First-principles data

Q: What does DFT (PBEsol) give for rhombohedral CoCu$_{5}$Al (R3m)?
A: The energy of formation is 0.05 eV/atom.

Q: What does AM05 give for monoclinic Fe$_{2}$Co$_{3}$PdPt (Cm) (remark: doubtful: it includes the strain energy of another functional's geometry)?
A: The energy of formation is 0.01 eV/atom.

Task: estimate the DFT (PBEsol) result for tetragonal Ti$_{2}$MoGe$_{2}$ (P4/mbm).
Answer: energy of formation -0.62 eV/atom

Q: What does r2SCAN meta-GGA give for cubic KTlLiRhF$_{6}$ (F$\bar{4}$3m)?
A: The energy of formation is -2.45 eV/atom.

Task: estimate the vdW-DF-C09 result for orthorhombic Rb$_{2}$LiSb (Cmcm) (remark: doubtful: it includes the strain energy of another functional's geometry).
Answer: energy of formation -0.56 eV/atom

Task: estimate the DFT (PBEsol) result for orthorhombic Ag$_{2}$H$_{2}$F$_{5}$ (Immm).
Answer: energy of formation -1.28 eV/atom

Q: What does HSE06 hybrid DFT give for tetragonal MnCo$_{3}$Al$_{4}$ (P4/mmm) (remark: doubtful: it includes the strain energy of another functional's geometry)?
A: The energy of formation is -0.36 eV/atom.

Task: estimate the MACE-MPA-0 (machine-learned potential) result for monoclinic ordered YAgSe$_{0.75}$S$_{0.25}$Te (Cm).
Answer: energy of formation -1.11 eV/atom

Task: estimate the r2SCAN meta-GGA result for Cs2RbTaS2Se2 (Fmm2).
Answer: energy of formation -1.42 eV/atom

Task: estimate the vdW-DF3-opt2 result for NaTl2AlF6 (Fm-3m) (remark: doubtful: it includes the strain energy of another functional's geometry).
Answer: energy of formation -2.84 eV/atom

Task: estimate the rev-vdW-DF2 result for monoclinic ordered Sb$_{2}$Se$_{2}$Te$_{0.5}$S$_{0.5}$ (C2/m).
Answer: energy of formation -0.23 eV/atom

Task: estimate the TM result for trigonal Pt$_{2}$PdTe$_{6}$ (P$\bar{3}$1m) (remark: doubtful: it includes the strain energy of another functional's geometry).
Answer: energy of formation -0.36 eV/atom